{"formula": "Si at the Ru(0001)/bilayer graphene coincidence interface", "case": "interfacial area of 0.82 nm² per solute, 13:16 surface-cell matching, rotated 13.9°, strains of -1% and -1% applied to the graphene", "xc": "RPBE+D4", "remark": "the same calculation in r2SCAN missed its lab check; an idealized interface, with no sites tried inside the graphene; its dispersion energy is unsure; its electronic state is unsure", "Rice-Wang change in the work of separation per solute atom (negative if embrittling) (solute on the Ru fracture surface) [eV]": -0.01}
{"formula": "W at the Rh(111)/N-terminated wurtzite AlN(000-1) coincidence interface", "case": "A = 0.75 nm² per solute, coincidence lattice of 4:3 surface meshes, azimuthal rotation 30°, AlN strained by -0.1% and -0.1%", "xc": "PBEsol", "remark": "the same calculation in r2SCAN missed its lab check; an idealized interface, with no sites tried inside the AlN; includes a transfer of charge that parted faces wouldn't have", "Rice-Wang change in the work of separation per solute atom (negative if embrittling) (solute on the AlN fracture surface) [eV]": -1.19}
{"formula": "Ni on the Si site at the (131) twin boundary in C54 TiSi2", "case": "1 solute atom per 0.73 nm², axes chosen with a < b < c", "xc": "RPBE", "remark": "not checked against measurements", "Rice-Wang change in the work of separation per solute atom (negative if embrittling) (solute at its most stable site on either fracture surface) [eV]": 0.26}
{"formula": "P substituting for Ti at the coincidence interface of C54 TiSi2(001) with N-terminated TiN(111)", "case": "solute coverage of one atom per 1.38 nm², surface unit cells matched 7:19, relative rotation 4.2°, -3.1% and -3.6% strain on TiN, a < b < c setting", "xc": "RPBE", "remark": "the same calculation in r2SCAN missed its lab check; an idealized interface, with no sites tried inside the TiN; the fracture surfaces are metastable; the conductor would break within itself first", "Rice-Wang change in the work of separation per solute atom (negative if embrittling) (solute on the TiSi2 fracture surface) [eV]": -4.12}